DFT results

Sc2GeSiO7 (No. 8), +1.6% biaxial strain parallel to (001), zero out-of-plane strain by DFT-HSE06 → calculated bandgap energy 6.35 eV
WSeTe (No. 187) by TPSS → calculated bandgap energy 0.72 eV
SnGeSi4N8 (No. 6), +2.4% (001) biaxial strain by GFN1-xTB (tight binding) → calculated bandgap energy 1.99 eV
Ca2NbSnO6 (I4/m), at 7.5 GPa by SCAN → calculated bandgap energy 0.00 eV
low quartz (silica), +2% biaxial strain parallel to (0001), zero out-of-plane strain by DFT (LDA) → calculated bandgap energy 7.05 eV; vs expt.: unstrained SiO2 (quartz, P3121): band gap 9.0 eV (approximate)
wurtzite SiGe by DFT-r2SCAN → calculated bandgap energy 0.67 eV; vs expt.: Si0.5Ge0.5 (alloy, amorphous): optical gap 1.45 eV (film, hydrogenated a-Si,Ge:H, about 50 at.% Ge, glow discharge, Tauc plot)
cubic cesium lead bromide (No. 221), at 1 GPa by DFT-HSE06 → calculated bandgap energy 2.15 eV
SnPb2S3 (No. 139), +0.75% uniaxial deformation along [001] by DFT-PBEsol → calculated bandgap energy 0.00 eV
LiKBr2 (No. 123) by HSE06@PBE → calculated bandgap energy 3.97 eV
CaBi2SnO6 (No. 148), +1.5% (0001) biaxial strain by DFT-HSE06 → calculated bandgap energy 4.14 eV
InBeP (No. 129), lattice fixed to that of LiBeP by DFT-PBE → calculated bandgap energy 0.00 eV
TaSbO5 (No. 107) by HSE06@PBE → calculated bandgap energy 3.81 eV